* zirconium(IV) selenide (ZrSe₂) [R3̄m, no. 166]: PET-OMat-S (machine-learned potential) (remark: doubtful: it includes the strain energy of another functional's geometry) formation energy -1.3 eV/atom
* Sc₄InGa₂N₇ [I4mm, no. 107]: DFT (PBEsol) formation energy -1.2 eV/atom
* Na₄CdAs₂ [R3̄m, no. 166]: DFT (r2SCAN) formation energy -0.5 eV/atom
* SrIr₂SnSb [P4/nmm, no. 129]: optB86b-vdW (remark: doubtful: it includes the strain energy of another functional's geometry) formation energy -0.5 eV/atom
* Ba2PdSn6 [P-3m1]: DFT (PBEsol) formation energy -0.6 eV/atom
* In₂PAs [P6̄m2, no. 187]: hybrid DFT (HSE06) (remark: doubtful: it includes the strain energy of another functional's geometry) formation energy 0.0 eV/atom
* Cu4CoSn2S7 [C2]: PET-OMat-S+D3(BJ) (machine-learned potential) (remark: not the ground state) formation energy -0.4 eV/atom
* Ni₈Pd₂Al₅Ga [I4/mmm, no. 139]: PET-OMat-S (machine-learned potential) formation energy -0.5 eV/atom
* PdNi₄In [F4̄3m, no. 216]: hybrid DFT (HSE06) formation energy 0.0 eV/atom
* beta-LiSn [I41/amd]: optB88-vdW formation energy -0.3 eV/atom; vs experiment: LiSn (ζ): formation enthalpy -70.2 kJ/mol, or -0.364 eV/atom
* KLaYMnO5 [Imm2]: hybrid DFT (HSE06) formation energy -2.8 eV/atom
* Mn₂PdPtTe₈ [C2/m, no. 12]: WC (remark: doubtful: it includes the strain energy of another functional's geometry) formation energy -0.2 eV/atom
* Mg₂Cd₃S₄Se [R3m, no. 160]: DFT (LDA) (remark: doubtful: it includes the strain energy of another functional's geometry) formation energy -1.0 eV/atom
* Ni₂AlSiGe₂ [P1, no. 1]: DFT (PBEsol) formation energy -0.4 eV/atom
* chalcopyrite CdSnSb₂: BEEF-vdW (remark: doubtful: it includes the strain energy of another functional's geometry) formation energy 0.0 eV/atom
* strontium mononitride (SrN) [C2/m, no. 12]: r²SCAN+D3(BJ) formation energy -0.7 eV/atom